CaC2-type BaO2(001) surface, 6.8 Å thin film by r²SCAN => surface energy 0.34 J/m²
Ge2Sn (space group P-3m1), (11-20) surface, 8.6 Å film, hydrogen-capped by r²SCAN => electron affinity 3.81 eV
In6STe5 (space group Cm) by PBE+D3(BJ) => density 6.349 g/cm³, mean distance to the nearest neighbour 2.804 Å, lattice constant a 12.20 Å, lattice constant b 4.365 Å, lattice constant c 14.21 Å, β of the conventional cell 110.0 °
aluminum oxide (Al2O3) (space group R3m), (11-20) slab, 10.6 Å thin film by GGA-PBEsol => ionization potential 6.75 eV
strontium tin oxide (SrSnO2) (space group P21/m), (010) slab, 4.4 Å thin film by HSE06@PBE => theoretical band gap 3.01 eV
hafnium chloride (HfCl4) (space group P-1), neutral Hf vacancy, 30-atom supercell by HSE06@PBE => theoretical gap between filled and empty levels 2.496 eV
FeSi-type RuSi(001) surface, 7.0 Å thin film by GGA-PBEsol => mean distance to the nearest neighbour 2.419 Å, distance between the film's outermost nuclei 5.430 Å, shortest distance between two atoms 2.409 Å
bismuth sulfide (Bi2S3), sheet by LAK => ionization potential 6.83 eV